Calculated properties

wurtzite InN, As-on-In substitution (AsIn), in the q = +2 charge state by r2SCAN => displacement of As from the lattice site 0.01 Å